DFT results

An O atom (bonded to 2 In, 1 Ga and 1 Zn at 1.91 to 2.44 Å) in non-crystalline InGaZnO4 (defect-free quenched configuration #7) was studied in HSE06 on r2SCAN geometries (remark: such values missed their lab check; a learned potential made the glass), where its ¹⁷O quadrupolar coupling constant C_Q equals -3.71 MHz.